Simulation summary

1. MgMoTe2Cl2 (P3m1, #156): rev-vdW-DF2 net magnetic moment 0.00 μB per atom
2. Lu2Au (Pnma, #62): r²SCAN net magnetic moment 0.00 μB per atom